First-principles data

reconstructed clean β-Ga₂O₃(010) surface after adsorption of 15.3 HCl molecules per nm², 1.37 nm² surface cell by r2SCAN+rVV10 (remark: a rebuilt layer, which a real surface needn't reach; from a provisional projection) => ICOHP(Cl-Ga), mean for added Cl bonded to 1 Ga -6.38 eV, average Cl–Ga ICOBI of added Cl atoms coordinated to 1 Ga 0.80
(0001)-oriented GaN with OH (θ = 0.75) and H₂O (θ = 0.25) on separate top Ga atoms, after Cl-for-OH substitution at an areal density of 5.7 × 10¹⁴ cm⁻², 1.05 nm² surface cell by r2SCAN+rVV10 (remark: a rebuilt layer, which a real surface needn't reach; from a provisional projection; the polar slab has an unscreened field; the starting surface has a lower form) => ICOHP(Cl-Ga), mean for added Cl bonded to 1 Ga -6.77 eV, average Cl–Ga ICOBI of added Cl atoms coordinated to 1 Ga 0.85